{"compound": "ordered Sn0.5Si0.5O2", "space_group": "P21", "system": "neutral V(O) center (site 3 of 4), 24-atom cell, from the pure elements", "method": "PBE", "remark": "doubtful: it includes the strain energy of another functional's geometry", "formation energy [eV]": 3.18}
{"compound": "ordered Hf0.25Zr0.75O2", "space_group": "Pmm2", "system": "neutral Hf(Zr) center (site 1 of 2), 24-atom cell, from the pure elements", "method": "LDA", "remark": "doubtful: it includes the strain energy of another functional's geometry", "formation energy [eV]": -0.21}